Q: What does r2SCAN give for LaNiSb (P63/mmc)?
A: The C_abs/V of a small sphere in water (400–700 nm) is 16 μm²/μm³ and the C_abs/V of a small sphere in water (700–1350 nm) is 5.6 μm²/μm³.

Task: estimate the r2SCAN result for Y6Ru2Ag (Immm, no. 71).
Answer: C_abs/V of a small sphere in water (400–700 nm) 16 μm²/μm³ and C_abs/V of a small sphere in water (700–1350 nm) 5.2 μm²/μm³

Q: What does r2SCAN give for Hf5Ge2Si2 (Cmce)?
A: The C_abs/V of a small sphere in water (400–700 nm) is 14 μm²/μm³ and the C_abs/V of a small sphere in water (700–1350 nm) is 5.5 μm²/μm³.

Task: estimate the r2SCAN result for Nb3Al3C (Fd-3m, no. 227).
Answer: C_abs/V of a small sphere in water (400–700 nm) 11 μm²/μm³ and C_abs/V of a small sphere in water (700–1350 nm) 4.2 μm²/μm³

Q: What does r2SCAN give for Ti4CuO2 (Cmcm, no. 63)?
A: The C_abs/V of a small sphere in water (400–700 nm) is 16 μm²/μm³ and the C_abs/V of a small sphere in water (700–1350 nm) is 5.1 μm²/μm³.

Task: estimate the r2SCAN result for HfZrCu2Si4 (P4mm).
Answer: C_abs/V of a small sphere in water (400–700 nm) 13 μm²/μm³ and C_abs/V of a small sphere in water (700–1350 nm) 4.8 μm²/μm³

Task: estimate the r2SCAN result for B2 GdAl.
Answer: C_abs/V of a small sphere in water (400–700 nm) 12 μm²/μm³ and C_abs/V of a small sphere in water (700–1350 nm) 3.4 μm²/μm³

Q: What does r2SCAN give for CaY3Mg4 (P4/mmm)?
A: The C_abs/V of a small sphere in water (400–700 nm) is 23 μm²/μm³ and the C_abs/V of a small sphere in water (700–1350 nm) is 8.2 μm²/μm³.

Q: What does r2SCAN give for Mg5GaSn6 (Cmmm)?
A: The C_abs/V of a small sphere in water (400–700 nm) is 7.3 μm²/μm³ and the C_abs/V of a small sphere in water (700–1350 nm) is 2.2 μm²/μm³.

Q: What does r2SCAN give for Nb6NiRu (Pm-3, no. 200)?
A: The C_abs/V of a small sphere in water (400–700 nm) is 9.0 μm²/μm³ and the C_abs/V of a small sphere in water (700–1350 nm) is 2.5 μm²/μm³.

Q: What does r2SCAN give for BaSrAl2Ge2 (P-3m1)?
A: The C_abs/V of a small sphere in water (400–700 nm) is 11 μm²/μm³ and the C_abs/V of a small sphere in water (700–1350 nm) is 9.7 μm²/μm³.

Q: What does r2SCAN give for Rh7SnBi2Te2 (C2/m)?
A: The C_abs/V of a small sphere in water (400–700 nm) is 14 μm²/μm³ and the C_abs/V of a small sphere in water (700–1350 nm) is 3.8 μm²/μm³.